gas-phase bond cleavage in InOF⁻ yielding InF + O⁻ / ωB97M-V//ωB97X-D3(BJ) (remark: not checked against measurements) / dissociation energy D_0 2.47 eV
the gas-phase dissociation dmamp⁺ (rearranged) → (CH3)2NCH2C(CH3)2⁺ (rearranged) + O, parent molecule: 1-dimethylamino-2-methyl-2-propoxyl radical / ωB97M-V//ωB97X-D3(BJ) (remark: not checked against measurements) / dissociation energy D_0 4.73 eV
bond cleavage in isolated InH(NH₂)⁻ giving InH⁻ + NH₂ / ωB97M-V//ωB97X-D3(BJ) (remark: not checked against measurements; a structure keeps a stray imaginary mode) / dissociation energy D_0 2.92 eV
gas-phase dissociation AlCl3(PH3)⁺ (in loosely held pieces) → AlCl3 + PH3⁺ / ωB97M-V//ωB97X-D3(BJ) (remark: not checked against measurements; DFT may falsely share the charge between the ion's pieces) / dissociation energy D_0 0.66 eV
gas-phase dissociation GeCl2(OMe2)⁺ → GeCl(OMe2) + Cl⁺ / ωB97M-V//ωB97X-D3(BJ) (remark: not checked against measurements) / dissociation energy D_0 8.45 eV
dissociation of Ge(SiH₃)⁺ into Ge and SiH₃⁺ in the gas phase / ωB97M-V//ωB97X-D3(BJ) (remark: not checked against measurements; an atom's spin-orbit lowering may be too small) / dissociation energy D_0 2.89 eV
gas-phase dissociation TiCl(OMe)3⁻ → Ti(OMe)3 + Cl⁻ / ωB97M-V//ωB97X-D3(BJ) (remark: not checked against measurements) / dissociation energy D_0 1.68 eV
unimolecular decomposition of the free SiClBr₂ cation to Br + SiClBr⁺ / ωB97M-V//ωB97X-D3(BJ) (remark: not checked against measurements) / dissociation energy D_0 3.80 eV
unimolecular decomposition of the free ZrCl₄(NH₃) cation to Cl + ZrCl₃(NH₃)⁺ / ωB97M-V//ωB97X-D3(BJ) (remark: not checked against measurements) / dissociation energy D_0 0.98 eV
the gas-phase dissociation SiH(SiH3)2⁺ → SiH3SiH⁺ + SiH3 / ωB97M-V//ωB97X-D3(BJ) (remark: not checked against measurements) / dissociation energy D_0 3.45 eV
anion dissociation (ZrOI⁻ → ZrO⁻ + I, gas phase) / ωB97M-V//ωB97X-D3(BJ) (remark: not checked against measurements; spin-contaminated) / dissociation energy D_0 3.80 eV
gas-phase dissociation WO(OMe)2⁺ → WO(OMe) + OCH3⁺ (rearranged) / ωB97M-V//ωB97X-D3(BJ) (remark: not checked against measurements) / dissociation energy D_0 4.76 eV
dissociation of gaseous C₅F₁₀O⁺ into CF₃C(O)C(CF₃)₂ and F⁺, parent molecule: perfluoro(3-methyl-2-butanone) / ωB97M-V//ωB97X-D3(BJ) (remark: not checked against measurements) / dissociation energy D_0 10.71 eV
gas-phase dissociation InMe(tBu)⁻ → InMe + tBu⁻ / ωB97M-V//ωB97X-D3(BJ) (remark: not checked against measurements) / dissociation energy D_0 2.14 eV
the gas-phase dissociation Ru(EtCp)Et(CO)2⁻ → RuEt(CO)2 + EtCp⁻ / ωB97M-V//ωB97X-D3(BJ) (remark: not checked against measurements) / dissociation energy D_0 2.19 eV
gas-phase dissociation Co(CO)2(NO)(CNMe)⁻ → Co(CO)2(NO) + CNMe⁻ (as loosely held pieces), CNMe: methyl isocyanide / ωB97M-V//ωB97X-D3(BJ) (remark: not checked against measurements; spin-contaminated) / dissociation energy D_0 2.07 eV